{"formula": "otherwise H-covered Si(001)-2×1", "case": "reaction CH3* + H* → CH4(g) (recombinative desorption) at facing atoms of two dimer rows (Ge-CH3 and Ge-H), 2.36 nm² cell", "xc": "transition-state theory on r2SCAN+rVV10", "remark": "this method missed its lab check on barriers; a state with two lone dangling bonds may have a lower, spin-polarized form", "log k (base 10, s⁻¹) relative to the beginning of the reaction pathway, T = 400 °C": -3.6, "log k (base 10, s⁻¹) relative to the beginning of the reaction pathway, T = 600 °C": 0.2, "log k (base 10, s⁻¹) relative to the beginning of the reaction pathway, T = 800 °C": 2.7, "log k (base 10, s⁻¹) relative to the beginning of the reaction pathway, T = 1000 °C": 4.3}